Calculated properties

| compound | system | theory | remark | mean Bader charge of H2O bound to no cations (at the face with the higher vacuum level) [e] |
|---|---|---|---|---|
| a free-standing (100) film of 6 cation layers cut from monoclinic (P21/c) HfO2 | with 3 H2O taken up on each face per 27 Å² cell | r²SCAN+rVV10 | not checked against measurements; some molecules are loosely bound and turn easily; sensitive to the arrangement of H | 0.02 |